compound; system; theory; remark; result
C in the asymmetric (10 -9 -1 7)/(5 -11 6 7) boundary of a 22°-misoriented hcp Ru bicrystal; putative ground state, 3.37 solutes/nm²; r2SCAN; -; "min. C-Ru interatomic distance, d_min 1.98 Å; avg. Bader charge (C solutes) -0.80 e; Voronoi volume averaged over the carbon impurity atoms 10.1 Å3"
Ti-doped polar orthorhombic ZrO2 (Pca2₁) with Ti on 6.25% of cation sites; (111) film, +2% biaxial strain, one Zr30Ti2O64 SQS, lowest-barrier unconstrained switching path found, 32 f.u.; HSE06 on r²SCAN+rVV10 geometries; not checked against measurements; transition-state energy for polarization switching, relative to the initial polar state 11.2 meV per formula unit